Calculated properties

film of PtS(112) on PrOI(001) by r2SCAN+rVV10 with HSE06 band edges (remark: 4f levels left out) -> valence offset (film less substrate) 1.68 eV, conduction offset (film less substrate) -1.07 eV
film of AlSb(110) on SrTiO3(110), coincidence cell 2 by r2SCAN+rVV10 with HSE06 band edges -> valence offset (film less substrate) 2.33 eV, conduction offset (film less substrate) 0.547 eV
film of cubic SrZrO3(100) on GaAs(100), coincidence cell 2 by r2SCAN+rVV10 with HSE06 band edges -> valence offset (film less substrate) -2.14 eV, conduction offset (film less substrate) 1.40 eV
film of ScAl3C3(0001) on MgAl2O4(111) by r2SCAN+rVV10 with HSE06 band edges -> valence offset (film less substrate) 5.11 eV, conduction offset (film less substrate) -1.43 eV
film of Ag2O3(110) on Ge(111) by r2SCAN+rVV10 with HSE06 band edges -> valence offset (film less substrate) -1.34 eV, conduction offset (film less substrate) -0.311 eV
film of Y2MoO6(010) on ZrSe3(001), coincidence cell 2 by r2SCAN+rVV10 with HSE06 band edges -> valence offset (film less substrate) -1.79 eV, conduction offset (film less substrate) 0.599 eV
film of InGaP2(112) [zincblende (110)] on InGaSb2(100) [zincblende (110)] by r2SCAN+rVV10 with HSE06 band edges -> valence offset (film less substrate) -0.666 eV, conduction offset (film less substrate) 1.00 eV
Cmce LaOS(110) on Fm-3m SrS(100), fit 2 by r2SCAN+rVV10 with HSE06 band edges -> valence offset (film less substrate) 0.872 eV, conduction offset (film less substrate) -0.0306 eV
film of InSb(110) on cubic GaN(110) by r2SCAN+rVV10 with HSE06 band edges -> valence offset (film less substrate) 1.82 eV, conduction offset (film less substrate) -1.09 eV
film of CdTe(100) on La3TaO7(001), coincidence cell 2 by r2SCAN+rVV10 with HSE06 band edges -> valence offset (film less substrate) 1.82 eV, conduction offset (film less substrate) -1.82 eV
film of GeS(001) on Si2N2O(110) by r2SCAN+rVV10 with HSE06 band edges -> valence offset (film less substrate) 1.83 eV, conduction offset (film less substrate) -3.13 eV
film of ZnAl2O4(110) on BaSnO3(110), coincidence cell 2 by r2SCAN+rVV10 with HSE06 band edges -> valence offset (film less substrate) 0.123 eV, conduction offset (film less substrate) 3.58 eV
P63/mmc MoS2(0001) on Fm-3m HfO2(111) by r2SCAN+rVV10 with HSE06 band edges -> valence offset (film less substrate) 2.23 eV, conduction offset (film less substrate) -1.76 eV; vs measured: the interface of HfO2 with MoS2: conduction band offset = 1.52 eV (HfO2's edge is the higher, monolayer MoS2)
P4/nmm NaMgAs(001) on P-4m2 AlInP2(100) [zincblende (110)] by r2SCAN+rVV10 with HSE06 band edges -> valence offset (film less substrate) 1.17 eV, conduction offset (film less substrate) 0.736 eV
P-4m2 InGaSb2(100) [zincblende (110)] on Pnma YScO3(100) by r2SCAN+rVV10 with HSE06 band edges -> valence offset (film less substrate) 3.38 eV, conduction offset (film less substrate) -2.81 eV
film of ZnGeN2(100) on hexagonal GaN(10-10) by r2SCAN+rVV10 with HSE06 band edges -> valence offset (film less substrate) -0.0840 eV, conduction offset (film less substrate) -0.0191 eV; vs measured: the interface of GaN with ZnGeN2: valence band offset = 1.55 eV (ZnGeN2's edge is the higher, film, average of Zn 3d and Ge 3d results, XPS)